| compound | case | method | remark | decadic logarithm of the uptake rate ratio r(Ru(0001))/r(SiO₂) at 150 °C | decadic logarithm of the uptake rate ratio r(Ru(0001))/r(SiO₂) at 250 °C | decadic logarithm of the uptake rate ratio r(Ru(0001))/r(SiO₂) at 350 °C |
|---|---|---|---|---|---|---|
| clean Ru(0001) compared with amorphous SiO₂ with an OH density of 4.1 nm⁻² | initial uptake of tetrakis(dimethylamido)titanium with no inhibitor, P_prec = 10 Pa | transition-state theory on optB88-vdW//r²SCAN+rVV10 (no better than guessing on published processes) | r2SCAN+rVV10 missed its lab check on sticking probabilities; first steps on ideal surfaces, not a film's selectivity; one patch of a glass that a learned potential made; the slab has a lower form; this approach missed its lab check on selectivity; uptake on Ru(0001) may be too high; uptake on SiO2 may be too high | 0.0 | 0.0 | 0.0 |